Calculated properties

When cubic Bi$_{12}$SnO$_{20}$ (I23, #197) is calculated with a search for surface states (r²SCAN) (remark: may differ on a face or cut of like energy), the surface band gap (semilocal DFT) is 2.66 eV. We ran a search for surface states (r²SCAN, from the crystal's gap and with no slab) on rhombohedral HgGaSbTe (R3m, #160) (remark: with no slab calculated) and found that its surface band gap (semilocal DFT) is 0.00 eV. When monazite-type strontium chromate is calculated with a search for surface states (r²SCAN) (remark: may differ on a face or cut of like energy), the surface band gap (semilocal DFT) is 2.98 eV. When trigonal Ca$_{3}$Al$_{3}$NbSi$_{2}$O$_{14}$ (P321, #150) is calculated with a search for surface states (r²SCAN), the surface band gap (semilocal DFT) is 3.38 eV.